Computed values

Crystal & System & Functional & Remark & Intrinsic switching field from the maximum slope of the energy path, forward [MV/cm] & Homogeneous-switching coercive field from the path's steepest slope, backward [MV/cm] \\
\hline
La-substituted polar orthorhombic Hf$_{0.5}$Zr$_{0.5}$O$_2$ with La on 6.25% of cation sites and 1.56% of the O sites vacant to compensate it & +1% biaxially strained (001) film, disorder represented by a single Hf$_{15}$Zr$_{15}$La$_2$O$_{63}$ SQS, concerted polarization flip along the tetragonal pathway & DFT (LDA) & the same calculation in r2SCAN+rVV10 missed its lab check; the tetragonal structure is no minimum here, so the path may pass by others; real films switch at far lower fields & 10.3 & 6.4 \\
Hf$_{0.5}$Zr$_{0.5}$O$_2$ (Pca2₁) doped with Sn at 12.5% of the cation sublattice & at zero stress, one Hf$_{14}$Zr$_{14}$Sn$_4$O$_{64}$ SQS realization, spatially uniform switching, roles of polar and spacer layers exchanged & r2SCAN+rVV10 & this method missed its lab check; real films switch at far lower fields & 10.3 & 10.2 \\
Sr-substituted polar orthorhombic HfO$_2$ with Sr on 3.12% of cation sites and 1.56% of the O sites vacant to compensate it & uniform cation-plane-crossing switching path through Pbcm (oxygen crosses), (001) film, ε$_{biax}$ = +1%, one quasirandom Hf$_{31}$SrO$_{63}$ cell & DFT-r2SCAN & the same calculation in r2SCAN+rVV10 missed its lab check; real films switch at far lower fields & 19.0 & 18.5 \\
ZrO$_2$ (Pca2₁) doped with Ti at 6.25% of the cation sublattice & (001) epitaxial film, biaxial strain of +1%, alloy modelled by one Zr$_{30}$Ti$_2$O$_{64}$ SQS, spatially uniform switching where the spacer layers turn polar and the polar layers turn into spacers & DFT (LDA) & the same calculation in r2SCAN+rVV10 missed its lab check; real films switch at far lower fields & 25.1 & 21.1 \\
Pca2_1 ZrO$_2$:(La,Y) with 3.12% La and 3.12% Y on the cation sublattice and 1.56% charge-compensating V_O on the O sublattice & at zero stress, one Zr$_{30}$LaYO$_{63}$ SQS realization, spatially uniform switching, roles of polar and spacer layers exchanged & r2SCAN+rVV10 & this method missed its lab check; real films switch at far lower fields & 8.1 & 6.8 \\
polar orthorhombic (Pca21) Hf0.5Zr0.5O2 with Mg on 3.12% of the cation sites and compensating vacancies on 1.56% of the O sites & (111) film at -3% biaxial strain, one quasi-random Zr16Hf15MgO63 cell, uniform polarization reversal with oxygen crossing the cation planes, through Pbcm & DFT-PBEsol & the same calculation in r2SCAN+rVV10 missed its lab check; real films switch at far lower fields & 14.7 & 15.1 \\
Al-substituted polar orthorhombic ZrO$_2$ with Al on 6.25% of cation sites and 1.56% of the O sites vacant to compensate it & (001) epitaxial film, biaxial strain of 0%, alloy modelled by one Zr$_{30}$Al$_2$O$_{63}$ SQS, spatially uniform switching where the spacer layers turn polar and the polar layers turn into spacers & r2SCAN+rVV10 & this method missed its lab check; real films switch at far lower fields & 4.8 & 3.1 \\
In-substituted wurtzite AlN (33.3% cation-site substitution) & σ = 0, Al$_{32}$In$_{16}$N$_{48}$ SQS (one configuration), homogeneous P reversal, wurtzite → h-BN-like → inverted wurtzite & DFT (LDA) & the same calculation in r2SCAN+rVV10 missed its lab check; real films switch at far lower fields & 34.8 & 35.1 \\
Y-substituted polar orthorhombic Hf$_{0.5}$Zr$_{0.5}$O$_2$ with Y on 6.25% of cation sites and 1.56% of the O sites vacant to compensate it & at zero stress, one Hf$_{15}$Zr$_{15}$Y$_2$O$_{63}$ SQS realization, spatially uniform switching, roles of polar and spacer layers exchanged & r2SCAN+rVV10 & this method missed its lab check; real films switch at far lower fields & 10.5 & 8.9 \\
wurtzite Al$_{0.67}$Sc$_{0.33}$N with 8.33% of the anions replaced by P & σ = 0, Al$_{32}$Sc$_{16}$P$_4$N$_{44}$ SQS (one configuration), homogeneous P reversal, wurtzite → h-BN-like → inverted wurtzite & DFT (LDA) & the same calculation in r2SCAN+rVV10 missed its lab check; real films switch at far lower fields & 17.9 & 17.5 \\
Co-substituted polar orthorhombic Hf$_{0.5}$Zr$_{0.5}$O$_2$ with Co on 3.12% of cation sites and 1.56% of the O sites vacant to compensate it & at zero stress, one Zr$_{16}$Hf$_{15}$CoO$_{63}$ SQS realization, spatially uniform switching, roles of polar and spacer layers exchanged & DFT (LDA) & the same calculation in r2SCAN+rVV10 missed its lab check; real films switch at far lower fields & 11.2 & 9.7 \\
ZrO$_2$ (Pca2₁) doped with Ce at 6.25% of the cation sublattice & +2% biaxially strained (111) film, disorder represented by a single Zr$_{30}$Ce$_2$O$_{64}$ SQS, concerted polarization flip along the tetragonal pathway & DFT-PBEsol & the same calculation in r2SCAN+rVV10 missed its lab check; the tetragonal structure is distorted; real films switch at far lower fields & 7.1 & 6.7 \\
Ca-substituted polar orthorhombic Hf$_{0.5}$Zr$_{0.5}$O$_2$ with Ca on 3.12% of cation sites and 1.56% of the O sites vacant to compensate it & -2% biaxially strained (001) film, disorder represented by a single Zr$_{16}$Hf$_{15}$CaO$_{63}$ SQS, concerted polarization flip along the tetragonal pathway & r2SCAN+rVV10 & this method missed its lab check; real films switch at far lower fields & 10.7 & 8.5 \\
Zn-substituted polar orthorhombic Hf$_{0.5}$Zr$_{0.5}$O$_2$ with Zn on 6.25% of cation sites and 3.12% of the O sites vacant to compensate it & at zero stress, one Hf$_{15}$Zr$_{15}$Zn$_2$O$_{62}$ SQS realization, spatially uniform switching, roles of polar and spacer layers exchanged & DFT-PBEsol & the same calculation in r2SCAN+rVV10 missed its lab check; real films switch at far lower fields & 9.4 & 4.3 \\
wz-GaN:Zn,Si with 16.7% Zn and 16.7% Si as percentages of all cation sites & σ = 0, Ga$_{32}$Zn$_8$Si$_8$N$_{48}$ SQS (one configuration), homogeneous P reversal, wurtzite → h-BN-like → inverted wurtzite & DFT-r2SCAN & the same calculation in r2SCAN+rVV10 missed its lab check; real films switch at far lower fields & 42.8 & 43.6 \\
Sc-substituted polar orthorhombic Hf$_{0.5}$Zr$_{0.5}$O$_2$ with Sc on 6.25% of cation sites and 1.56% of the O sites vacant to compensate it & uniform cation-plane-crossing switching path through Pbcm (oxygen crosses), (111) film, ε$_{biax}$ = -3%, one quasirandom Hf$_{15}$Zr$_{15}$Sc$_2$O$_{63}$ cell & r2SCAN+rVV10 & this method missed its lab check; real films switch at far lower fields & 16.4 & 15.1 \\